| formula | symmetry | case | theory | 50% quantile of the κ_L-weighted phonon frequency distribution for a 100 nm grain size [cm-1] | 90% quantile of the κ_L-weighted phonon frequency distribution for a 100 nm grain size [cm-1] |
|---|---|---|---|---|---|
| ZrV2Se4 | Cm, #8 | 300 K | DFT (r2SCAN) | 66 | 141 |